Calculated properties

At the r2SCAN level, W2B [I4/mcm] (at 9 GPa) shows a ΔV/V0 of -2.440 %.
At the r2SCAN level, WRh₂MnO₈ [Cmmm] (-3.6% (100) biaxial strain) shows a mean atomic volume of 9.9 Å3/atom.
According to r2SCAN, V₇Ta [I4/mmm] (+4.5% [001]/[100] shear strain) has a near-Fermi-level density of states (DOS, window half-width ≈ 0.2 eV) of 1.669 states/eV per atom and a shear stress τ of 0.606 GPa.
At the PBEsol level, Zr6WPd [I4/mmm] (remark: without LO-TO splitting) shows a highest optical phonon frequency at Γ of 194 1/cm.